(110)-oriented MoN surface in I4/mmm, no. 139, t_film = 8.0 Å by DFT (LDA) → N(E) within ~0.2 eV of EF 0.490 states/eV per atom
(11-20)-oriented CoAg surface in P-6m2, no. 187, t_film = 8.1 Å by DFT-PBE → total magnetic moment per atom 0.85 Bohr magnetons per atom
(11-20)-oriented ScInAlN3 surface in P3m1, no. 156, t_film = 7.8 Å by DFT-PBEsol → computed Eg 0.35 eV
α-WB in I4_1/amd, no. 141 by DFT-PBEsol → formation energy -0.42 eV per atom; vs measured: formation enthalpy = -63 kJ/mol (α, tetragonal Bg α-MoB-type, 298 K)